First-principles data

Zr6CBi (R-3, rhombohedral); HSE06; elastic constant C33: 197.6 GPa; elastic constant C44: 60.58 GPa; Poisson's ratio (Hill average): 0.269; longitudinal speed of sound in a polycrystal: 5.105 km/s; transverse speed of sound in a polycrystal: 2.871 km/s; elastic Debye temperature: 343.4 K
Sr2CuO2I (R-3m, rhombohedral); PBEsol; elastic constant C33: 81.09 GPa; elastic constant C44: 16.31 GPa; Poisson's ratio (Hill average): 0.329; longitudinal speed of sound in a polycrystal: 4.006 km/s; transverse speed of sound in a polycrystal: 2.024 km/s; elastic Debye temperature: 236.4 K
Cd2InSbO6 (R3, rhombohedral), keeping the Mg2InSbO6 lattice; PBEsol; elastic constant C33: 269.1 GPa; elastic constant C44: 76.48 GPa; Poisson's ratio (Hill average): 0.389; longitudinal speed of sound in a polycrystal: 6.556 km/s; transverse speed of sound in a polycrystal: 2.796 km/s; elastic Debye temperature: 419.8 K
ordered Ti0.5Zr0.5SSe (P-3m1, trigonal); rev-vdW-DF2; elastic constant C33: 44.59 GPa; elastic constant C44: 14.19 GPa; Poisson's ratio (Hill average): 0.216
Ba2PbS3 (P-3m1, trigonal); PBEsol; elastic constant C33: 73.34 GPa; elastic constant C44: 38.71 GPa; Poisson's ratio (Hill average): 0.279; longitudinal speed of sound in a polycrystal: 3.989 km/s; transverse speed of sound in a polycrystal: 2.209 km/s; elastic Debye temperature: 236.7 K
CrRhPd6 (P4/mmm, tetragonal); PBEsol (remark: doubtful); elastic constant C33: 258.3 GPa; elastic constant C44: 110.3 GPa; largest spin moment on one atom: 2.805 μB; Poisson's ratio (Hill average): 0.332; longitudinal speed of sound in a polycrystal: 5.163 km/s; transverse speed of sound in a polycrystal: 2.590 km/s
LiAgAl2Se4 (I-42m, tetragonal); PBEsol; elastic constant C33: 67.61 GPa; elastic constant C44: 19.45 GPa; Poisson's ratio (Hill average): 0.343; longitudinal speed of sound in a polycrystal: 4.143 km/s; transverse speed of sound in a polycrystal: 2.026 km/s; elastic Debye temperature: 237.2 K
Gd3HfO (P-4m2, tetragonal); r²SCAN; elastic constant C33: 111.8 GPa; elastic constant C44: 54.85 GPa; highest zone-centre vibration of the computed cell: 366.4 cm⁻¹; largest spin moment on one atom: 7.148 μB; Poisson's ratio (Hill average): 0.242; longitudinal speed of sound in a polycrystal: 3.625 km/s
MgAl2HfO6 (R3, rhombohedral); PBEsol; elastic constant C33: 277.9 GPa; elastic constant C44: 100.8 GPa; Poisson's ratio (Hill average): 0.268; longitudinal speed of sound in a polycrystal: 7.376 km/s; transverse speed of sound in a polycrystal: 4.151 km/s; elastic Debye temperature: 644.8 K
Sc3Au4 (I4/mmm, tetragonal), keeping the Sc3Cu4 lattice; PBEsol; elastic constant C33: 234.2 GPa; elastic constant C44: 108.1 GPa; Poisson's ratio (Hill average): 0.353
Na2TiF6 (P-31m, trigonal); PBEsol; elastic constant C33: 80.07 GPa; elastic constant C44: 33.63 GPa; Poisson's ratio (Hill average): 0.274; longitudinal speed of sound in a polycrystal: 5.233 km/s; transverse speed of sound in a polycrystal: 2.918 km/s; elastic Debye temperature: 411.6 K
K2CuAuC4 (P4/mmm, tetragonal); PBEsol; elastic constant C33: 408.3 GPa; elastic constant C44: 1.90 GPa; Poisson's ratio (Hill average): 0.289
BiGaSeO6 (P312, trigonal); r²SCAN; elastic constant C33: 210.7 GPa; elastic constant C44: 78.23 GPa; Poisson's ratio (Hill average): 0.305; longitudinal speed of sound in a polycrystal: 6.082 km/s; transverse speed of sound in a polycrystal: 3.224 km/s; elastic Debye temperature: 467.6 K
SiS2 (P42/nmc); rVV10; elastic constant C33: 33.08 GPa; elastic constant C44: 10.71 GPa; Poisson's ratio (Hill average): 0.267
RuCu2Al3 (P-3m1, trigonal); PBEsol; elastic constant C33: 298.7 GPa; elastic constant C44: 49.69 GPa; Poisson's ratio (Hill average): 0.317; longitudinal speed of sound in a polycrystal: 6.158 km/s; transverse speed of sound in a polycrystal: 3.187 km/s; elastic Debye temperature: 452.3 K
MgInSnPb (P4mm); PBEsol; elastic constant C33: 55.19 GPa; elastic constant C44: 14.87 GPa; Poisson's ratio (Hill average): 0.384; longitudinal speed of sound in a polycrystal: 2.855 km/s; transverse speed of sound in a polycrystal: 1.240 km/s; elastic Debye temperature: 140.9 K
K2CdTiO4 (I-4, tetragonal); HSE06 (remark: doubtful: it relaxed to a cell whose proportions differ from the given one's by over 8%); elastic constant C33: 42.45 GPa; elastic constant C44: 26.68 GPa; Poisson's ratio (Hill average): 0.357; longitudinal speed of sound in a polycrystal: 4.400 km/s; transverse speed of sound in a polycrystal: 2.077 km/s; elastic Debye temperature: 266.4 K
MgSnH6 (R-3, rhombohedral); HSE06; elastic constant C33: 63.92 GPa; elastic constant C44: 30.92 GPa; longitudinal speed of sound in a polycrystal: 4.177 km/s; transverse speed of sound in a polycrystal: 2.882 km/s; elastic Debye temperature: 420.8 K
Zr4PdNi (I422, tetragonal); PBEsol; elastic constant C33: 189.6 GPa; elastic constant C44: 22.65 GPa; Poisson's ratio (Hill average): 0.422; longitudinal speed of sound in a polycrystal: 4.543 km/s; transverse speed of sound in a polycrystal: 1.673 km/s; elastic Debye temperature: 213.2 K
Mg3AlB8 (P6/mmm, hexagonal); SG4; elastic constant C33: 311.9 GPa; elastic constant C44: 64.31 GPa; Poisson's ratio (Hill average): 0.194; longitudinal speed of sound in a polycrystal: 10.89 km/s; transverse speed of sound in a polycrystal: 6.707 km/s; elastic Debye temperature: 1054 K
ZnY2SiN4 (I-42m); PBEsol; elastic constant C33: 166.5 GPa; elastic constant C44: 18.80 GPa; Poisson's ratio (Hill average): 0.404; longitudinal speed of sound in a polycrystal: 5.881 km/s; transverse speed of sound in a polycrystal: 2.357 km/s; elastic Debye temperature: 330.7 K
ordered Cd0.125Hg0.375Zn0.5Se (P3m1, trigonal); r²SCAN; elastic constant C33: 103.5 GPa; elastic constant C44: 16.62 GPa; Poisson's ratio (Hill average): 0.345; longitudinal speed of sound in a polycrystal: 3.566 km/s; transverse speed of sound in a polycrystal: 1.735 km/s; elastic Debye temperature: 196.1 K
Y2Pt3PdCd2 (P3m1, trigonal); r²SCAN; elastic constant C33: 177.1 GPa; elastic constant C44: 36.87 GPa; Poisson's ratio (Hill average): 0.355; longitudinal speed of sound in a polycrystal: 3.934 km/s; transverse speed of sound in a polycrystal: 1.865 km/s; elastic Debye temperature: 230.0 K
Mn6O (P-31m, trigonal); PBEsol; elastic constant C33: 491.1 GPa; elastic constant C44: 154.1 GPa; Poisson's ratio (Hill average): 0.321; longitudinal speed of sound in a polycrystal: 7.500 km/s; transverse speed of sound in a polycrystal: 3.848 km/s; elastic Debye temperature: 599.8 K